First-principles data

compound	case	method	remark	¹⁷O quadrupolar coupling constant C_Q [MHz]	quadrupole asymmetry parameter η
amorphous InGaZnO4 of low density (5.24 g/cm³)	O atom (neighbours Zn at 2.08 Å (which has 4 O), In at 2.16 Å (5 O), In at 2.17 Å (3 O), In at 2.28 Å (6 O); 3.81 Å from the defect) at an O vacancy holding one H (charge -1; as H on metal; the missing O was bonded to 2 In, 1 Ga and 1 Zn; nearest metals Zn at 1.8 Å, Ga at 1.9 Å, In at 2.0 Å, In at 2.6 Å and In at 3.8 Å)	LAK on r²SCAN geometries	such values missed their lab check; a learned potential made the glass; it may ionize in a larger cell; metals trap two of the electrons, and in HSE06 such forms are almost never as stable as charge +1	-2.39	0.75